Simulation summary

Task: estimate the DFT-r2SCAN result for Li4MgZn12Al12 (I-43m).
Answer: volume 15.3 Å³/atom